{"formula": "VTiSi4", "sg": "F222", "xc": "DFT (PBE)", "density of electronic states g(E) within roughly 0.2 eV on either side of the Fermi level [states/eV per atom]": 0.340}
{"formula": "PdTiGe", "sg": "P-62m", "case": "(10-10) slab, t_film = 9.6 Å", "xc": "DFT (PBE)", "density of electronic states g(E) within roughly 0.2 eV on either side of the Fermi level [states/eV per atom]": 0.912}
{"formula": "SnCoAg2", "sg": "P4/nmm", "xc": "DFT (PBE)", "density of electronic states g(E) within roughly 0.2 eV on either side of the Fermi level [states/eV per atom]": 0.444}
{"formula": "PtTiSi2", "sg": "Pmn21", "case": "(100) slab, t_film = 8.1 Å", "xc": "DFT (PBE)", "density of electronic states g(E) within roughly 0.2 eV on either side of the Fermi level [states/eV per atom]": 0.487}